| formula | symmetry | system | theory | remark | result |
|---|---|---|---|---|---|
| tetragonal SrTiO3 | I4/mcm | Re on Ti's site, net spin 2 μB at charge +1 and 3 μB at charge 0 | HISS + one-dimensional multiphonon theory with HSE06 coupling | depends on the cell's size; may include a distortion of the host itself; from an extrapolated curve; such values missed their lab check badly, and real capture can be far faster | direct multiphonon capture cross-section at 300 K (hole capture at charge 0) 1e-21 cm² |
| diamond cubic Si | - | substitutional B paired with substitutional Pt, total magnetization (μB): 1 for q = 0, 0 for q = -1 | HISS + one-dimensional multiphonon theory with HSE06 coupling | from an extrapolated curve; other routes probably dominate; such values missed their lab check badly, and real capture can be far faster | direct multiphonon capture cross-section at 300 K (electron capture at charge 0) 5.9e-20 cm² |
| 4H-SiC | - | interstitial C paired with interstitial C, total magnetization (μB): 1 for q = +1, 0 for q = 0 | HISS + one-dimensional multiphonon theory with HSE06 coupling | other routes probably dominate; such values missed their lab check badly, and real capture can be far faster | direct multiphonon capture cross-section at 300 K (electron capture at charge +1) 7.6e-24 cm² |
| alpha-Al2O3 | - | N interstitial defect, μ_tot(q = 0) = 1 μB, μ_tot(q = -1) = 0 μB, q = -1 in a metastable atomic configuration | HSE06 + one-dimensional multiphonon theory | such values missed their lab check badly, and real capture can be far faster | direct multiphonon capture cross-section at 300 K (electron capture at charge 0) 1.9e-23 cm²; direct multiphonon capture cross-section at 150 K (electron capture at charge 0) 8.4e-24 cm²; direct multiphonon capture cross-section at 450 K (electron capture at charge 0) 9.8e-23 cm²; direct multiphonon capture coefficient at 300 K (electron capture at charge 0) 3.6e-16 cm³/s; activation energy of the capture cross-section near 300 K (electron capture at charge 0) 0.07 eV |